amorphous-phase Ru$_{60}$W$_{15}$C$_{25}$, melt-quenched
functional: DFT-PBEsol
remark: some light atoms bonded to each other; a learned potential made the glass
min. W–W NN distance: 2.72 angstrom
smallest distance between tungsten and carbon atoms: 2.01 angstrom
smallest distance between tungsten and ruthenium atoms: 2.42 angstrom
min. C–C NN distance: 1.44 angstrom
smallest distance between carbon and ruthenium atoms: 1.90 angstrom
min. Ru–Ru NN distance: 2.40 angstrom